Simulation summary

* zincblende CoSe: r2SCAN+rVV10 largest atomic moment 2.21 μB, magnetisation 0.00 T, lead of parallel spins over the best other order -204.5 meV per magnetic atom